Computed values

compound & system & method & remark & result \\
\hline
a free-standing (001) film of 6 cation layers cut from monoclinic (P21/c) ZrO2 & 2×1 cell, bare, doped with 1 Al for Zr and 1 interstitial H per 54 Å² cell, dopants in the second cation layer & r2SCAN on r2SCAN+rVV10 geometries & not checked against measurements & solution energy (corundum and H$_2$O consumed, monoclinic ZrO$_2$ formed) -0.033 eV per Al; change in vacuum-level offset upon doping (face nearer the dopants minus far face) -0.11 eV \\
a free-standing (110) film of 6 cation layers cut from rutile (P42/mnm) TiO2 & 2×1 cell, bare, doped with 2 Al for Ti and 1 O vacancy per 38 Å² cell, dopants in the outermost cation layer & r2SCAN on r2SCAN+rVV10 geometries & not checked against measurements & solution energy (taking up corundum and giving off rutile TiO2) 0.850 eV per Al; change in vacuum-level offset upon doping (face nearer the dopants minus far face) -0.40 eV \\